First-principles data

Task: estimate the ωB97X-D3(BJ) result for the transition state of the gas-phase ligand exchange MoI4 + Zn(C2H5)2 → Mo(C2H5)I3 + Zn(C2H5)I (triplet path).
Answer: net spin population on the first reactant's atoms 1.91

Q: What does ωB97X-D3(BJ) give for the TS of the Al(C$_{2}$H$_{4}$)(C$_{2}$H$_{5}$)$_{2}$ + OH abstraction channel in the gas-phase reaction of O atoms with Al(C$_{2}$H$_{5}$)$_{3}$ (along the triplet reaction path)?
A: The net spin population on the first reactant's atoms is 1.41.